First-principles data

Crystal	System	Theory	Remark	Trap level Et(+2/+1) above EV of monoclinic HfO₂ [eV]
interstitial O near the monoclinic HfO₂(001)/amorphous SiO₂ interface	5.1 Å into the monoclinic HfO2 from interface 2, bonded to 3 Hf + 1 O at charge +2, bonded to 3 Hf at charge -2	r2SCAN	one site in one model; a metastable level in HSE06; not converged with the cell's size; the same calculation in HSE06 missed its lab check	0.26